Simulation summary

BEEF-vdW run on MoNi2Ga in P4/mmm, on the lattice of MoNi2Al finished: N(E) within ~0.2 eV of EF = 0.890 states/eV per atom
HSE06 run on tetragonal Sr2SnAgN in P4/mmm, tetragonal finished: bulk modulus = 50 GPa
LDA run on tetragonal MgAgAs in P4/nmm, tetragonal finished: N(E) within ~0.2 eV of EF = 0.103 states/eV per atom
SevenNet-0 (machine-learned potential) run on orthorhombic LaZnAl in Imm2, orthorhombic, +1% biaxial strain in the (001) plane finished: cell volume per atom = 24 Å³/atom
r²SCAN run on rhombohedral bismuth antimonide in R3m, rhombohedral (remark: without LO-TO splitting) finished: highest optical phonon frequency at Γ = 135 cm⁻¹
HSE06 run on tetragonal Nb2Pt in I4/mcm, tetragonal finished: bulk modulus = 233 GPa
SOGGA run on hexagonal RuZn2Ga in P6_3/mmc, hexagonal finished: N(E) within ~0.2 eV of EF = 0.443 states/eV per atom
HISS run on tetragonal MnNiCu2 in I4/mmm, tetragonal, on the lattice of MnPtCu2 finished: magnetic moment = 1.3 Bohr magnetons per atom
HSE12 run on rhombohedral LuCaPO in R-3m, rhombohedral finished: calculated bandgap = 2.7 eV
SevenNet-l3i5 (machine-learned potential) run on trigonal ZrPd2O6 in P-31m, trigonal finished: elastic modulus C44 = 97.22 GPa, Poisson's ratio from the Hill-averaged bulk and shear moduli = 0.324, polycrystalline longitudinal sound velocity = 6.796 km/s, transverse elastic wave velocity in the polycrystal = 3.466 km/s, Debye temperature (elastic) = 507.0 K
WC run on cubic Ba2ScHfO6 in Fm-3m, cubic finished: N(E) within ~0.2 eV of EF = 0.742 states/eV per atom
HSE06 run on tetragonal TaIr2Cu in I4/mmm, tetragonal, +0.8% biaxial strain in the (001) plane finished: softest optical mode frequency at q = 0 (negative if unstable) = 137.3 cm⁻¹